We ran r2SCAN+rVV10 on triclinic PdTeBr2 (P-1, #2) and found that its effective mass of electrons is 0.61 m_e.

When Bi2O2BrCl3 (P21/m) is calculated with r2SCAN+rVV10, the volumetric mass density is 6.07 g/cm^3, the energy relative to competing phases is 31 meV atom⁻¹ and the E_coh is 3.16 eV per atom.

We ran r2SCAN meta-GGA on orthorhombic Na2Sn2O5 (Cmcm, #63) and found that its G is 43 GPa and its Young's modulus (Y) is 113 GPa.

When orthorhombic MgCl2 (Pnma, #62) (gap: HSE06, wavelength: 589, thickness: 500) is calculated with an independent-particle absorption spectrum (r2SCAN+rVV10, shifted to HSE06's gap), the constringence is 52.0.

When orthorhombic Pd5Ga3 (Cmmm, #65) is calculated with r2SCAN meta-GGA, the enthalpy of formation is -0.62 eV per atom.

We ran r2SCAN meta-GGA on trigonal Zn3P2F2 (P-3m1, #164) and found that its calculated Eg is 0.00 eV.

We ran HSE06 hybrid DFT on wolframite InTaO4 (P2/c, #13) and found that its calculated Eg^dir is 5.53 eV, its volumetric mass density is 8.25 g/cm^3 and its energy relative to competing phases is -54 meV atom⁻¹.

We ran r2SCAN+rVV10 on monoclinic NaH3S2 (C2/m, #12) and found that its V/N is 21.2 Å^3/atom.